{"formula": "BeMoO4", "sg": "P-43m", "xc": "r²SCAN", "volume per atom [Å^3/atom]": 10.3}
{"formula": "Rb2Sn2O3", "sg": "R-3m", "case": "(01-15) surface", "xc": "r²SCAN", "surface energy per unit area [J/m²]": 0.43}
{"formula": "magnesium telluride (MgTe8)", "sg": "C2, #5", "case": "temperature: 300", "xc": "derived from AMSET without the carriers' screening of phonons (r2SCAN's bands fitted to HSE06's, with spin-orbit coupling), and from the phonons' Boltzmann equation (r2SCAN+rVV10)", "maximum p-type thermoelectric figure of merit at 600 K (κ_L scaled from 300 K)": 1.61}
{"formula": "titanium vanadium oxide (TiV2O6)", "sg": "Pmn21, #31", "xc": "r2SCAN+U", "ΔH_f [eV atom⁻¹]": -2.73}
{"formula": "Ru2TiSb", "sg": "I4/mmm", "xc": "r2SCAN+rVV10", "ρ [g cm⁻³]": 10.08, "energy above the convex hull of competing phases [meV/atom]": 82, "cohesive energy (E_coh) [eV atom⁻¹]": 5.76, "total density of states (TDOS) at E_F [per eV per atom]": 0.41}
{"formula": "La2MgSiO6", "sg": "R-3, #148", "xc": "HSE", "volume per atom [Å^3/atom]": 11.0}
{"formula": "zinc platinum oxide (ZnPt3O7)", "sg": "P2/m, #10", "xc": "r2SCAN+U", "magnetic moment per atom [μB/atom]": 0.00}
{"formula": "lanthanum thorium silicide (La3ThSi8)", "sg": "P6/mmm, #191", "xc": "r²SCAN", "resistivity ρ at 300 K [μΩ cm]": 33.9}
{"formula": "TiW3 intermetallic", "sg": "Fm-3m, #225", "xc": "r²SCAN", "ω_p,mid/ω_p,max (principal values)": 1, "flat-surface absorptance averaged over the solar spectrum [%]": 36, "visible light transmission (VLT) at 10 nm film thickness [%]": 20, "−ε′/ε″ (633 nm)": 0.00, "spectral reflectance at 633 nm [%]": 53, "ΔR between polarizations at 633 nm [points]": 0}
{"formula": "ScHf2N3", "sg": "Immm", "xc": "GGA-PBEsol", "magnetic moment per atom [μB/atom]": 0.00}
{"formula": "delafossite copper aluminum oxide", "sg": "R-3m, #166", "case": "temperature: 300", "expt.": "thermal conductivity 3.5 W/(m K) (delafossite, 298 K, bulk material)", "xc": "r2SCAN+U", "lattice thermal conductivity along the most conductive direction at 300 K (BTE, r2SCAN+U) [W/m·K]": 72.70, "average κ_L at 300 K without isotope scattering (r2SCAN+U, phonon BTE) [W/m·K]": 62.55, "Γ_4ph/Γ_total of heat-carrying phonons at 300 K (r2SCAN+U, BTE) [%]": 9.2, "phonon mean free path at 50% cumulative lattice thermal conductivity at 300 K (BTE, r2SCAN+U) [nm]": 81.6, "lattice thermal conductivity along the a axis at 300 K from the Boltzmann transport equation with r2SCAN+U [W/m·K]": 56.05, "lattice contribution to the thermal conductivity along b at 300 K (Peierls–Boltzmann equation, r2SCAN with a Hubbard U correction) [W/m·K]": 56.05}
{"formula": "AgCuSb2Se4", "sg": "P21/c, #14", "xc": "r²SCAN", "volume per atom [Å^3/atom]": 25.7}